Simulation summary

compound	theory	remark	ΔE of reaction with adsorbates at infinite separation [eV]
loss of one H atom from adsorbed CCHCH2CH(O)CHC to the W(110) surface, leaving CCHCH(O)CH2CC* and H*	RPBE//rev-vdW-DF2	not checked against measurements	-0.88
the reaction CC(O)CHC(C)O* → CHC(C)O* + CCO* on Rh(211)	optB88-vdW//rev-vdW-DF2	not checked against measurements	0.11
the reaction cyclo[CH(SiCl3)CHCHCHCH]* → (Cp)* + SiCl3* on Si-terminated MnP-type RhSi(011) (axes b < a < c)	r2SCAN+rVV10//rev-vdW-DF2	not checked against measurements	-0.27
surface reaction AlBrCl* → AlBr* + Cl* on the Al-terminated γ-TiAl(110) surface	optB88-vdW//rev-vdW-DF2	this method puts whole depositions too far uphill	0.25